At the PBE0-D3(BJ) level, the gas-phase reaction La(C5Me5)3 → La(C5Me5)2 + C5Me5 (remark: not checked against measurements; the functionals disagree widely) shows a bond dissociation enthalpy at 298 K of 271.6 kJ/mol and a reaction entropy at 298 K and 1 bar of 277 J/(mol K).
According to DFT (PBEsol), orthorhombic Pca2_1 HfO2 with Al and Gd on 3.12% and 3.12% of the cation sites and compensating V_O on 1.56% of the O sites (stress-free, one quasi-random Hf30AlGdO63 cell, uniform polarization reversal through the tetragonal structure) (remark: not checked against measurements; the tetragonal structure is distorted) has a switching barrier of 54.2 meV per formula unit, an energy of the reversed state relative to the start, with the dopants left in place of 7.2 meV per formula unit and a spontaneous polarization (half the charge switched along c) of 48.3 μC/cm².
According to RPBE//rev-vdW-DF2, SiF4 adsorbed on Mo(321) (remark: the same calculation in rev-vdW-DF2 missed its lab check) has an adsorption energy (negative if bound) of 0.13 eV and a formation energy (against HF(g), SiH4(g) and H2(g)) of -4.50 eV.
According to ωB97M-V//ωB97X-D3(BJ), the gas-phase dissociative electron attachment e⁻ + Hf(SH)4 → Hf(SH)3 + SH⁻ (remark: not checked against measurements) has a thermochemical threshold energy at 0 K of 1.86 eV.
According to r²SCAN ΔSCF on r²SCAN+rVV10 geometries, a surface Ga atom (bonded to 3 N, and to In of the adsorbate; 0.1 Å above the adsorbate-free surface's top heavy atom) beside reacted InMe3 (split into CH3In (on Ga and N), CH3 (on N) and CH3 (on Ga)) on GaN(10-10) (clean surface) (coverage 1.01 per nm²) (remark: its lab check passed, but had no case like this; other products may be lower) has a core-level Ga 2p3/2 binding-energy shift (relative to the substrate's own line) of 0.24 eV, an initial-state part of the Ga 2p3/2 shift (relative to the substrate's own line) of 0.46 eV and a final-state (screening) part of the Ga 2p3/2 shift (relative to the substrate's own line) of -0.22 eV.
At the RPBE//rev-vdW-DF2 level, the reaction 2 CoCp(CO)2(g) + 9 AlH3(N(CH3)3)(g) → Co2Al9(s) + 2 CpH(g) + 9 N(CH3)3(g) + 4 CO(g) + 25/2 H2(g) (remark: this method missed its lab check, putting depositions too far uphill) shows an electronic reaction energy of -2.30 eV, a reaction free energy with each gas at 1 bar (200 °C) of -12.59 eV, a reaction free energy with each gas at 1 bar (300 °C) of -14.59 eV and a reaction free energy with each gas at 1 bar (400 °C) of -16.60 eV.
According to rev-vdW-DF2, substitutional Rh at the Ru site 1.3 Å below the Al-terminated RuAl(100) surface (remark: this method missed its lab check on pure metals) has a substitution energy (Rh taken from solid Rh, Ru returned to solid Ru) of -0.89 eV and a segregation energy (from the like site 4.3 Å deep, negative if this site is favored) of 0.15 eV.
According to r²SCAN ΔSCF on r²SCAN+rVV10 geometries, a surface Hf atom (bonded to 6 O, and to N of the adsorbate; 1.4 Å below the adsorbate-free surface's top heavy atom) beside intact adsorbed HfCp(NMe2)3 on amorphous HfO2 with a surface OH density of 6.7 nm⁻² (coverage 0.84 per nm²) (remark: its lab check passed, but had no case like this; one small patch, and a learned potential made the glass; at best metastable, as a reacted form is lower; a bond of the surface opens; less sure for a transition metal in a compound) has a core-level Hf 4f7/2 binding-energy shift (relative to the substrate's own line) of 0.50 eV, an initial-state part of the Hf 4f7/2 shift (relative to the substrate's own line) of 0.41 eV and a final-state (screening) part of the Hf 4f7/2 shift (relative to the substrate's own line) of 0.09 eV.